Simulation summary

crystal; space group; case; functional; result; measured
Ge2Nb; Cmcm; -; PBE; "density ρ 7.775 g/cm3; mean nearest-neighbour distance 2.660 Å; a 3.720 Å; b 14.70 Å; length of lattice vector c 3.721 Å; closest interatomic contact involving niobium 2.719 Å"; Ge2Nb (CrSi2 type, P6222): density 8.295 g/cm³ (X-ray density)
TaSi4C5; R3m; -; PBE; "density ρ 5.210 g/cm3; mean nearest-neighbour distance 1.922 Å; a 3.139 Å; length of lattice vector c 39.59 Å; mean bond length between the Ta site and its 4 nearest neighbours 2.078 Å"; -
I8NbTi; C2; -; PBE+D3(BJ); "density ρ 5.324 g/cm3; mean nearest-neighbour distance 2.687 Å; a 13.09 Å; b 8.026 Å; length of lattice vector c 6.863 Å; conventional unit cell angle β 90.66 °"; -
C3Ge2Pb3Sn2; R3m; -; LDA; "density ρ 8.186 g/cm3; mean nearest-neighbour distance 2.353 Å; a 3.605 Å; length of lattice vector c 56.26 Å; avg. 1NN shell distance (Pb site) 2.249 Å"; -
AgInSTe; P1; P1-type order, 58% pairs of dissimilar atoms; PBE; "density ρ 5.318 g/cm3; mean nearest-neighbour distance 2.605 Å; a 7.536 Å; b 7.544 Å; length of lattice vector c 8.842 Å"; -
N2SnZn; R3m; -; LDA; "density ρ 6.706 g/cm3; mean nearest-neighbour distance 2.019 Å; a 3.352 Å; length of lattice vector c 16.20 Å; mean bond length between the Sn site and its 4 nearest neighbours 2.073 Å"; -
InSeTeY; Ima2; -; r²SCAN; "density ρ 5.631 g/cm3; mean nearest-neighbour distance 2.951 Å; a 7.670 Å; b 8.172 Å; length of lattice vector c 7.722 Å; mean bond length between the Y site and its 4 nearest neighbours 2.914 Å"; -
AgCu2Sn; P3m1; -; PBEsol; "density ρ 8.999 g/cm3; mean nearest-neighbour distance 2.589 Å; a 2.985 Å; length of lattice vector c 8.455 Å; mean bond length between the Sn site and its 12 nearest neighbours 2.945 Å"; -
CoS; P4/nmm; -; PBE+D3(BJ); "density ρ 5.035 g/cm3; mean nearest-neighbour distance 2.166 Å; a 3.579 Å; length of lattice vector c 4.686 Å; mean bond length between the Co site and its 4 nearest neighbours 2.166 Å"; CoS (amorphous): density 5.45 g/cm³
TaAs2; I4/mmm; -; PBE+D3(BJ); "density ρ 11.24 g/cm3; mean nearest-neighbour distance 2.761 Å; a 3.395 Å; length of lattice vector c 8.479 Å; mean bond length between the Ta site and its 8 nearest neighbours 2.768 Å"; TaAs2 (NbAs2 type, C2/m): density 10.34 g/cm³ (X-ray density, X-ray diffraction)
Cd2MgS3; P3m1; -; PBE; "density ρ 3.808 g/cm3; mean nearest-neighbour distance 2.516 Å; a 4.143 Å; length of lattice vector c 10.13 Å; mean bond length between the S site and its 4 nearest neighbours 2.536 Å"; -
CO8Si3; Fmm2; -; r²SCAN; "density ρ 2.015 g/cm3; mean nearest-neighbour distance 1.502 Å; a 5.020 Å; b 12.39 Å; length of lattice vector c 11.89 Å; mean bond length between the C site and its 4 nearest neighbours 1.374 Å"; -
BaSr2Zr3O9; Cmmm; -; PBE; "density ρ 5.485 g/cm3; mean nearest-neighbour distance 2.256 Å; a 5.932 Å; b 17.78 Å; length of lattice vector c 4.192 Å; mean bond length between the Zr site and its 6 nearest neighbours 2.096 Å"; -
AuInO; P4/mmm; -; LDA; "density ρ 10.92 g/cm3; mean nearest-neighbour distance 2.318 Å; a 3.269 Å; length of lattice vector c 4.664 Å; mean bond length between the Au site and its 4 nearest neighbours 2.312 Å"; -
O3PbSn; Amm2; -; PBEsol; "density ρ 8.994 g/cm3; mean nearest-neighbour distance 2.104 Å; a 4.078 Å; b 5.794 Å; length of lattice vector c 5.845 Å; mean bond length between the Sn site and its 6 nearest neighbours 2.062 Å"; O3PbSn (phase not stated): density 8.1 g/cm³
C2TaTi; P4/mmm; -; PBEsol; "density ρ 10.01 g/cm3; mean nearest-neighbour distance 2.186 Å; a 3.097 Å; length of lattice vector c 4.372 Å; mean bond length between the Ti site and its 6 nearest neighbours 2.189 Å"; -